Computed values

According to r²SCAN+rVV10, CsNaIn2Te4 (P4/mcc) has a formation energy of -0.82 eV/atom.
According to phonons alone in PBEsol, at 300 K, Mg10N (R-3m) has an electron MFP at 300 K of 17.3 nm.
According to the Bethe-Salpeter equation (on r²SCAN's bands), KAcS2 (P4/mmm) has a BSE-calculated electron–hole binding energy of the lowest-lying spin-singlet exciton of 0.270 eV, an exciton singlet–triplet splitting of 16.2 meV, a first bright exciton's oscillator strength in its most strongly absorbed polarisation of 1.0 per nm³, a total oscillator strength of the lowest bright exciton of 0.66 per nm³, an energy spacing from the lowest singlet exciton (S_1) to the first nondark one of 0.000 meV and an E(first bright exciton) − E(S_1) of 0.000 meV.
At the strained cells' stresses (r²SCAN+rVV10) level, Sn2GeTe3 (P3m1) (temperature: 600, bands: hse06, carriers: electrons, doping: 19) shows a P-wave modulus M as provided to AMSET of 67 GPa.
At the HSE06 level, tin arsenide (R-3m) shows a net magnetization of 0.00 μ_B/atom.
According to r²SCAN's bands fitted to HSE06's (with spin-orbit coupling), CdAsP (P41212) (temperature: 600, bands: hse06, carriers: electrons, doping: 19) has an E_g of the adopted band structure in HSE06 with spin-orbit interaction of 1.96 eV.
At the r²SCAN+U level, NaGdTiMoO6 (P21) shows a formation energy of -2.89 eV/atom.
At the the bands' velocities (r²SCAN, with PBEsol's spin-orbit correction) level, indium monotelluride (P63/mmc) (spin-orbit: if heavy) shows a ħω_p (r2SCAN, incl. any SOC correction) of 4.63 eV.